Computed values

Calculations on tetragonal CuAgB2S4 (No. 82) with r²SCAN+rVV10 yield a volume per atom of 15.0 A^3/atom.
Calculations on rhombohedral YCa2N2 (No. 166) with DFT (r2SCAN) yield a volume per atom of 20.0 A^3/atom.
With DFT (r2SCAN), we obtain for triclinic SnSc2Ba2S6 (No. 2) a volume per atom of 25.8 A^3/atom.
With r²SCAN+U+rVV10, we obtain for rhombohedral MoGaF6 (No. 148) a volume per atom of 12.2 A^3/atom.
With DFT (r2SCAN), we obtain for tetragonal Sn4BiPTe4 (No. 79) a volume per atom of 31.3 A^3/atom.
With r²SCANh, we obtain for monoclinic WZnO3F2 (No. 12) a volume per atom of 13.4 A^3/atom.
With r²SCAN+rVV10, we obtain for rhombohedral ordered YTe0.5Se0.5 (No. 166) a volume per atom of 26.3 A^3/atom.
Calculations on tetragonal Bi2Y2CaTe3 (No. 129) with r²SCAN+rVV10 yield a volume per atom of 30.1 A^3/atom.
With r²SCAN0, we obtain for monoclinic YLuB2O6 (No. 12) a volume per atom of 10.5 A^3/atom.
With hybrid DFT (HSE06), we obtain for CuBe30BSe32 (Pmm2) a volume per atom of 17.1 A^3/atom.
With DFT (r2SCAN), we obtain for cubic Zn3Ag6Cu2Si2 (No. 217) a volume per atom of 15.1 A^3/atom.
With r²SCAN+rVV10, we obtain for Pt4Ge3Sb2Te3 (P-1) a volume per atom of 21.6 A^3/atom.
Calculations on tetragonal Zn3HgMg4Te8 (No. 81) with r²SCAN+rVV10 yield a volume per atom of 31.5 A^3/atom.
Calculations on orthorhombic PdGe3O8 (No. 65) with hybrid DFT (HSE06) yield a volume per atom of 9.6 A^3/atom.
Calculations on tetragonal CdAg2GeSe4 (No. 82) with DFT (r2SCAN) yield a volume per atom of 26.5 A^3/atom.
With hybrid DFT (HSE06), we obtain for La2Y2Hf3O12 (P-1) a volume per atom of 13.9 A^3/atom.